Q: What does r²SCAN with HSE06 band edges give for Er on the Zn site (Er_Zn) in Mg₂ZnO₃ (P3̄m1) (in the growth that favours it most)?
A: The formation energy with Fermi level at valence band top (charge +1) is -2.22 eV and the formation energy with Fermi level at valence band top (charge 0) is 2.72 eV.

Q: What does r²SCAN with HSE06 band edges give for an O-site vacancy (V_O) in Bi₇Ta₃O₁₈ (P1) (site 1a at 0.32 0.47 0.93, in the growth that favours it most) (remark: further charges may be stable)?
A: The formation energy with Fermi level at valence band top (charge +2) is -3.45 eV, the formation energy with Fermi level at valence band top (charge +1) is -0.95 eV and the formation energy with Fermi level at valence band top (charge 0) is 1.50 eV.

Task: estimate the r²SCAN+rVV10 with HSE06 band edges result for N on the Te site (N_Te) in B1 PbTe (in the growth that favours it most).
Answer: formation energy with Fermi level at valence band top (charge +1) 4.15 eV, formation energy with Fermi level at valence band top (charge 0) 3.50 eV and formation energy with Fermi level at valence band top (charge -1) 3.50 eV

Q: What does r²SCAN with HSE06 band edges give for N on the O site (N_O) in δ-SrSiO₃ (site 2i at 0.44 0.69 0.86, in the growth that favours it most)?
A: The formation energy with Fermi level at valence band top (charge +1) is 1.71 eV, the formation energy with Fermi level at valence band top (charge 0) is 2.05 eV and the formation energy with Fermi level at valence band top (charge -1) is 4.55 eV.

Task: estimate the r²SCAN with HSE06 band edges result for a S self-interstitial (Sᵢ) in spinel ZnAl₂S₄ (in the growth that favours it most).
Answer: formation energy with Fermi level at valence band top (charge -2) 9.95 eV

Task: estimate the r²SCAN with HSE06 band edges result for Tb on the Cd site (Tb_Cd) in Cd₅OS₄ (I4̄m2) (site 4e at 0 0 0.22, in the growth that favours it most).
Answer: formation energy with Fermi level at valence band top (charge +1) -0.19 eV and formation energy with Fermi level at valence band top (charge 0) 1.53 eV

Task: estimate the r²SCAN with HSE06 band edges result for Bi on Pb's site in Pb2B2O5 (P1) (site 1a at 0.75 0.49 0.17, in the growth that favours it most) (remark: further charges may be stable).
Answer: formation energy with Fermi level at valence band top (charge +1) -1.86 eV, formation energy with Fermi level at valence band top (charge 0) 1.05 eV and formation energy with Fermi level at valence band top (charge -1) 3.98 eV

Task: estimate the r²SCAN+rVV10 with HSE06 band edges result for interstitial Li (Liᵢ) in BiI₃ (P3̄1m) (in equilibrium with the phases into which the crystal would decompose) (remark: further charges may be stable).
Answer: formation energy with Fermi level at valence band top (charge +1) -1.49 eV

Q: What does r²SCAN+rVV10 with HSE06 band edges give for K on the Ba site (K_Ba) in BaLaAuTeSe₂ (Cmcm) (in the growth that favours it most)?
A: The formation energy with Fermi level at valence band top (charge 0) is 0.68 eV and the formation energy with Fermi level at valence band top (charge -1) is 0.70 eV.

Task: estimate the r²SCAN with HSE06 band edges result for a Cr-site vacancy (V_Cr) in scheelite-type SrCrO₄ (in the growth that favours it most).
Answer: formation energy with Fermi level at valence band top (charge +3) 0.34 eV, formation energy with Fermi level at valence band top (charge +2) 0.95 eV, formation energy with Fermi level at valence band top (charge +1) 2.02 eV, formation energy with Fermi level at valence band top (charge 0) 5.06 eV, formation energy with Fermi level at valence band top (charge -1) 8.49 eV and formation energy with Fermi level at valence band top (charge -2) 12.24 eV

Q: What does r²SCAN with HSE06 band edges give for Al on Be's site in MgBeO2 (Pna21) (in the growth that favours it most) (remark: further charges may be stable)?
A: The formation energy with Fermi level at valence band top (charge +1) is -4.41 eV.

Q: What does r²SCAN with HSE06 band edges give for Al on Mg's site in inverse spinel MgGa2O4 (Imma) (in the growth that favours it most)?
A: The formation energy with Fermi level at valence band top (charge +1) is -3.76 eV and the formation energy with Fermi level at valence band top (charge 0) is 0.75 eV.